Calculated properties

## rhombohedral AuPd₃P₈ in R3̄, #148
DFT (r2SCAN) results
nearest neighbours (P–P): 2.18 Å
nearest neighbours (Pd–P): 2.41 Å
nearest neighbours (Au–P): 2.49 Å

## cubic OsAmRa₂O₆ in Fm3̄m, #225
DFT (r2SCAN) results
interband ε2 (3 eV): 0.60
interband ε2 (5 eV): 2.7

## cubic InRhRuZr in F4̄3m, #216
DFT (r2SCAN) results
shear modulus: 95.0 GPa
Young's modulus: 244 GPa
Poisson ratio: 0.29
density: 10.2 g/cm³
hydrostatic bulk modulus: 191 GPa
universal anisotropy index: 0.02

## monoclinic IrNiMo in P2₁/m, #11
DFT (r2SCAN) results
elastic constant (C46): -10.8 GPa

## orthorhombic AlZn₂Ni₂ in Imma, #74
DFT (r2SCAN) results
plasma frequency: 4.83 eV
rms Fermi velocity: 5.48 ×10⁵ m/s
resistivity times mean free path: 13.1 ×10⁻¹⁶ Ω m²
lowest plasma frequency: 3.52 eV
highest plasma frequency: 6.10 eV
resistivity times mean free path along best axis: 9.31 ×10⁻¹⁶ Ω m²

## monoclinic FeSrLiF₆ in P2₁/c, #14
r2SCAN+U results
distance to the next conduction band of its spin: 0.00 eV
hole mass: 29 m_e
hole density of states mass: 18 m_e
effective density of valence states at 300 K: 1.9e+21 per cm³
distance to the next valence band of its spin: 0.00 eV

## Tl2MnF6 in Fm-3m
r2SCAN+U results
nearest neighbours (Mn–F): 1.81 Å
nearest neighbours (Tl–F): 3.02 Å

## triclinic IrNiCu₂O₆ in P1, #1
r2SCAN+U results
electrons per atom (filled shells, O 2p): 5.0
band centre from the valence band top (filled shells, O 2p): -3.80 eV

## tetragonal AuPdCaGe₂ in I4̄m2, #119
DFT (r2SCAN) results
states at Fermi level with spin-orbit coupling: 0.42 per eV per atom

## orthorhombic Rb₆Si₁₀O₂₃ in Amm2, #38
DFT (r2SCAN) results
electron density of states mass: 0.48 m_e
effective density of conduction states at 300 K: 8.3e+18 per cm³
distance to the next conduction band: 2.13 eV
hole mass: 11 m_e
hole density of states mass: 14 m_e
effective density of valence states at 300 K: 1.3e+21 per cm³

## cubic SnPdIrZr in F4̄3m, #216
DFT (r2SCAN) results
mean Bader charge (Zr): 1.75 e
mean Bader charge (Ir): -1.53 e
mean Bader charge (Pd): -0.68 e
mean Bader charge (Sn): 0.46 e

## Ho2BiO2 in I4/mmm
DFT (r2SCAN) results
states at the Fermi level: 0.11 per eV per atom

## Sc4MgCu in P4/mmm
DFT (r2SCAN) results
interband ε2 (3 eV): 8.8
interband ε2 (5 eV): 5.3

## orthorhombic SnAg₂EuS₄ in I222, #23
DFT (r2SCAN) results
field gradient Vzz (Sn): 0.62 ×10²¹ V/m²
field gradient's asymmetry (Sn): 0.16
field gradient Vzz (S): 11.0 ×10²¹ V/m²
field gradient's asymmetry (S): 0.61
quadrupole coupling size (S): 18.5 MHz
highest NQR line (S): 9.83 MHz

## Pd(AsF6)Cl in P1
r2SCAN+rVV10 results
mean Bader charge (Pd): 1.00 e
mean Bader charge (As): 3.25 e
mean Bader charge (Cl): -0.26 e
mean Bader charge (F): -0.66 e

## tetragonal Al₅PdTi in P4/mmm, #123
DFT (r2SCAN) results
colour CIELAB (L*): 75
colour CIELAB (a*): 0.00
colour CIELAB (b*): 4
colour CIELAB (C*): 4